Calculations on In6Al2N7As [Cm] with DFT (r2SCAN) (remark: doubtful: it includes the strain energy of another functional's geometry) yield a formation energy of -0.27 eV per atom.
Calculations on CsAu3Se2 [P-3m1] with DFT (PBEsol) yield a formation energy of -0.40 eV per atom.
Calculations on GdInGa2O6 [Cm] with DFT (PBE) yield a formation energy of -2.08 eV per atom.
Calculations on Bi2SbTe3 [P3m1] with PET-OMat-S (machine-learned potential) (remark: doubtful: it includes the strain energy of another functional's geometry) yield a formation energy of -0.14 eV per atom.